First-principles data

* amorphous Si₃N₄, surface groups: 4.3 NH₂/nm² + 4.3 NH/nm², reaction [C2H3O2]* + HfCp2Me2 → Me* + [C2H3O2]Hf(C5H5)2Me (HfCp2Me2 = bis(cyclopentadienyl)dimethylhafnium) at a full inhibitor layer of acetic acid (bound by AcOH + NH2* → C2H3O2* + NH3; 4.3 per nm²), 1.16 nm² cell: rev-vdW-DF2//r2SCAN+rVV10 (remark: not checked against measurements; its edge-sharing tetrahedra may be unusually reactive; one patch of a glass that a learned potential made; other bonds change too; the slab has a lower form) reaction energy from the separated reactants to the adsorbed products -1.26 eV, reaction energy from the separated reactants to the separated products -0.82 eV
* W(CH3NCH2)(N(CH3)2) adsorbed on W(110): rev-vdW-DF2 nearest-neighbour distance from adsorbate W to surface W 2.47 Å, nearest-neighbour C_ads–W_surf distance 2.40 Å, nearest-neighbour H_ads–W_surf distance 2.16 Å, nearest-neighbour N_ads–W_surf distance 2.15 Å, C-H bond length of the adsorbed species 1.14 Å, d_max(W-N) within the adsorbate 2.13 Å
* wurtzite GaN containing 8.33 at.% scandium relative to total cations, (0001) film at +2% biaxial strain, one quasi-random Ga44Sc4N48 cell: DFT-PBEsol (remark: not checked against measurements) static dielectric constant perpendicular to c at fixed strain 11.05, κ33 (static, fixed strain) 12.30
* first intermediate in the aqueous cleavage of the Si-N bond of Si(OSiH3)2(NH2)-NHSiH3 (a cluster model of silicon oxynitride) by H3PO4, 3 further explicit waters, etchant at 1 mol/L, associative path; at this point: adduct: ωB97M-V/SMD//B3LYP-D4 Si-N WBO (bond to leaving group) 0.80, intrinsic atomic orbital (IAO) charge on the Si center 1.80 e, IAO charge on the leaving N -1.17 e
* the Mo vacancy on Al/Mo-terminated A15 Mo3Al(100), ideal cut, lowest-energy termination: RPBE (remark: not checked against measurements; this ideal face wouldn't be stable in equilibrium) effective formation energy E_f,eff at T = 300 °C, referenced to the stoichiometric bulk 0.94 eV
* O-site N dopant in amorphous InGaZnO (In/Ga/Zn = 1/4/1), at an O site originally bonded to Ga at 1.81 Å, Ga at 1.87 Å, Zn at 1.94 Å: HSE06 (relaxed in HSE06) (remark: a learned potential made the glass; not checked against measurements, and a related check on crystals missed; one site in one model) donor ionization energy (+/0) 1.23 eV, transition level ε(0/−) measured down from the CBM 1.10 eV, transition level ε(+/−) measured from the VBM 1.90 eV, transition level ε(+/0) measured from the VBM 1.84 eV, acceptor ionization energy (0/−) 1.97 eV
* CaMgPd (Pnma), r2SCAN structure, axes b < a < c: DFT-HSE06 ρλ along the a axis at constant λ 15.7 ×10⁻¹⁶ Ω m², ρ₀λ product along b (constant mean free path approximation) 14.0 ×10⁻¹⁶ Ω m², resistivity–mean free path product for transport along c, constant-λ approximation 17.9 ×10⁻¹⁶ Ω m², resistivity × mean free path (constant MFP, based on direction-averaged conductivity) 15.7 ×10⁻¹⁶ Ω m²
* a-Al₂O₃ with an OH site density of 7.2 sites/nm², reaction O-H* + MoO2Cl2 → O-MoO2Cl* + HCl at a full inhibitor layer of bis(dimethylamino)dimethylsilane (bound by SiMe2(NMe2)2 + H* → SiC4H12N* + C2H7N; 1.8 per nm²), 1.11 nm² cell, gas at 10 Pa: transition-state theory on HSE06-D3(BJ)//r2SCAN+rVV10 (remark: not checked against measurements; one patch of a glass that a learned potential made; the slab has a lower form; with estimated vibrations) Arrhenius activation energy of the surface reaction starting from the adsorbed state at 400 °C 1.16 eV, log k (base 10, k in s⁻¹) for the surface reaction from the adsorbed state at 400 °C 4.6, log10 of the rate constant of the reverse reaction in s⁻¹ at 400 °C 8.3, log10 of the reaction probability per surface collision at 400 °C -1.0
* polar o-ZrO₂ co-doped on the cation sublattice with In (3.12%) and Nb (3.12%), stress-free, one quasi-random Zr30InNbO64 cell, single domain, axis 1 the long one and 3 along the polarization as counted from fluorite: DFT-PBEsol (remark: not checked against measurements) e33 -1.58 C m⁻², e31 -1.80 C m⁻², e32 -1.83 C m⁻², e15 -0.28 C m⁻², e24 0.78 C m⁻²
* rhombohedral Pd₃Pb₂Se₂ (R3̄m), r2SCAN structure: DFT-HSE06 specific Sharvin conductance, (0001) plane 0.150 ×10¹⁵ S/m², specific Sharvin conductance, (101̄0) plane 0.164 ×10¹⁵ S/m², specific Sharvin conductance, (112̄0) plane 0.163 ×10¹⁵ S/m², specific Sharvin conductance, (101̄1) plane 0.161 ×10¹⁵ S/m²
* In-Ga-Zn oxide (amorphous, 1:1:4 metal atomic ratio), Zn atom (bonded to 4 O at 1.88 to 2.08 Å) (the highest in coupling of 3 such), defect-free, quenched sample 2: DFT-r2SCAN (remark: such values missed their lab check; a learned potential made the glass) zinc-67 quadrupolar coupling C_Q 22.5 MHz, EFG tensor asymmetry 0.35
* second intermediate in the aqueous cleavage of the B-O bond of BF2-OSi(OH)3 (a cluster model of borosilicate glass) by water, 3 further explicit waters, in pure water, associative path; at this point: adduct: B3LYP-D4/C-PCM length of the B–O bond to the leaving group 1.558 Å
* Mg-doped polar orthorhombic Hf₀.₅Zr₀.₅O₂ (Pca2₁) with Mg on 3.12% of cation sites and charge-compensating vacancies on 1.56% of O sites, (111) film at +2% biaxial strain, one quasi-random Zr16Hf15MgO63 cell, lowest unconstrained path found for polarization reversal in 32 formula units: r2SCAN+rVV10 (remark: the saddle is unconfirmed) V‡ per cation site 33.81 Å^3, calculated band gap Eg (at the transition state) 4.55 eV
* cuprite (dicopper oxide), ruthenium on the copper site (Ru_{Cu}), with the pure elements as reservoirs: r2SCAN with HSE06 band edges (remark: not checked against measurements) defect formation enthalpy with the Fermi energy at midgap 1.90 eV, favored charge state for the Fermi level at the gap center 0.00 e
* Fd-3m Ge_(1−x)Sn_x with x = 1.85% (8.1×10²⁰ substitutional Sn atoms per cm³), periodic array of neutral dopants, at the undoped r2SCAN lattice, no spin-orbit coupling, conduction band edge taken at L: LAK on r2SCAN geometries (remark: not checked against measurements) dopant-induced VB edge shift (host-core reference) 0.033 eV, VBM spectral weight 99 %, Sn-projected weight of the valence-band edge 3.5 %, CBM shift upon doping, with host-core alignment 0.022 eV, unfolded spectral weight of the conduction band minimum 98 %, Sn character at the bottom of the conduction band 1.1 %
* Si (elemental silicon), ruthenium at an interstitial site (Ruᵢ), charge +1, spin 1/2, about D2d symmetry, nucleus: Si with 4 Si at 2.33 to 2.40 Å and 1 Ru at 2.44 Å, 2.44 Å from the atom with the most spin, mean of 4 alike: DFT-HSE06 (remark: the isotropic part lacks core polarization) smallest-magnitude principal value of the ²⁹Si hyperfine tensor 0.10 MHz, median-magnitude eigenvalue of A(²⁹Si) -0.67 MHz, ²⁹Si principal hyperfine coupling constant of largest magnitude -25.9 MHz
* gas-phase reaction GeCl3Br → GeCl2Br + Cl: r2SCAN-D4//PBE0-D3(BJ) ΔH_diss(298 K) of the bond 354.2 kJ mol⁻¹
* fluorinated bixbyite Y2O3(111), with 3.1 F per nm², reaction Y(acac)2* + F* → Y vacancy + YF(acac)2(g) at a top Y atom (originally bonded to 3 O and 3 F), 1.94 nm² cell: RPBE//r2SCAN+rVV10 (remark: not checked against measurements; a state may be metastable) energy change on desorption of the etch product 2.86 eV
* Si–Si scission by 2 HF(aq) in Si(SiH₃)(OH)₂-SiH₃ (Si cluster model), 3 further explicit waters, etchant at 1 mol/L, its parts already together, an alternative to the lowest path found, associative path: ωB97M-V/SMD//B3LYP-D4 (remark: this method missed its lab check) Gibbs free energy of activation ΔG‡ at 25 °C for the greatest climb from the reactants or any previously reached minimum 78.9 kJ mol⁻¹
* an O vacancy near the interface of amorphous HfO2 on amorphous InGa3Zn2O8, 1.0 Å into the amorphous HfO2 from interface 1, total charge 0, reaction: the O vacancy + H2 → 2 H on its cations: HISS (remark: one path at one site in one model; the H2 is bound to the site; an end point may not be fully relaxed; the reactants have a lower arrangement; not checked against measurements) IS energy referenced to the separated reactants, neutral site and gas-phase H₂ 0.02 eV
* conversion of surface-bound cyclo[C(CHCH₂)CHCHCHCH] to cyclo[C(CHCH)CHCHCHCH] by O adatoms, with OH* as co-product, on Ir(111): harmonic transition-state theory on r2SCAN+rVV10//rev-vdW-DF2 (remark: the same calculation in rev-vdW-DF2 missed its lab check on barriers) lg(kf/s⁻¹) at 200 °C, site-normalised, unit coverages -2.7, lg(kf/s⁻¹) at 300 °C, site-normalised, unit coverages 0.1, lg(kf/s⁻¹) at 400 °C, site-normalised, unit coverages 2.0, base-10 logarithm of the per-site reverse rate constant in s⁻¹ at 300 °C and unit coverages 1.7
* MnP-type NiSi(010) carrying a lone S adsorbate in every surface cell, 114 Å² surface cell: DFT-r2SCAN d_Ni-S (mean, added atom–substrate bonds) 2.38 Å, d_Si-S (mean, added atom–substrate bonds) 2.23 Å
* wurtzite GaN (P63mc), interstitial Rh, net spin 1 μB at charge 0 and 0 μB at charge -1, in a metastable form at charge 0: DFT-HSE06 (remark: such energies were too low in their lab check) vertical luminescence energy for conduction-band electron capture, initial defect charge 0 0.14 eV, vertical defect-to-conduction-band transition energy, initial charge -1 1.26 eV, Eem for hole capture at q = -1 (vertical, if radiative) 1.96 eV, Franck-Condon photoionization energy for hole release from charge 0 3.07 eV
* Ag_Ta in Al₃Ta(110) (Al-terminated, site depth 4.0 Å): rev-vdW-DF2 (remark: this method missed its lab check on pure metals) substitution energy of Ag for Ta relative to bulk Ag and bulk Ta 1.57 eV